## 4H-zinc monosulfide (P6_3mc), Pt_Zn defect (site 1 of 2), 1 in 16
hybrid DFT (HSE06) results
remark: doubtful
total spin moment m_s of the cell: 2 μB

## ordered Mg0.125Cd0.125Zn0.75S (P-42m), neutral V_Zn defect (site 3 of 3), 32-atom cell, from the pure elements
DFT-LDA results
remark: doubtful: it includes the strain energy of another functional's geometry
defect formation enthalpy ΔH_f: 4.30 eV

## C14 Laves phase ScTc2 (P6_3/mmc), (10-10)-oriented surface, 4.5 Å film
WC results
electronic density of states near the Fermi level (within about 0.2 eV): 1.434 states/eV per atom

## LaMnFeSi2 (I-4m2), (100) surface, 4.0 Å film
HSEsol results
calculated E_gap: 0.00 eV

## Ga2 Pt1 Zr2 (P4/mbm), (100)-oriented surface, 9.7 Å film
hybrid DFT (HSE06) results
calculated E_gap: 0.00 eV

## MgCuHfO4 (Imma)
DFT (PBEsol) results
net spin moment: 0.14 μB/atom

## Ga4 Ir2 Sc1 (R-3m), (0001)-oriented surface, 20.7 Å film
hybrid DFT (HSE06) results
calculated E_gap: 0.00 eV

## Ge1 Nb1 Pt1 (P-6m2)
HISS results
electronic density of states near the Fermi level (within about 0.4 eV): 0.480 states/eV per atom